PBE+D3 run on rhombohedral Bi2Te2Se (R3m), free-standing 2D crystal, 2 layers (remark: doubtful) finished: ionization potential (IP) = 5.61 eV
LDA run on zinc-blende AlP (F-43m), (110) surface, 3.9 Å film finished: ionization potential (IP) = 6.20 eV
r2SCAN run on wurtzite BP (P63mc), (11-20)-oriented surface, 4.7 Å film finished: ionization potential (IP) = 5.94 eV
PBE run on orthorhombic ordered Si0.5Ge0.5 (Pmma), (100)-oriented surface, 9.9 Å film, hydrogen-capped finished: ionization potential (IP) = 4.56 eV
HSE06 run on HgZnTe2 (P3m1), (11-20) surface, 8.9 Å film finished: ionization potential (IP) = 5.67 eV
PBEsol run on AlInGa4P4As2 (Cm), (010) surface, 5.9 Å film finished: ionization potential (IP) = 5.29 eV
r2SCAN run on ZrPt3SeS7, free-standing 2D crystal (remark: doubtful) finished: ionization potential (IP) = 6.48 eV
LDA run on ordered GaSe0.5S0.5, free-standing 2D crystal (remark: doubtful) finished: ionization potential (IP) = 6.28 eV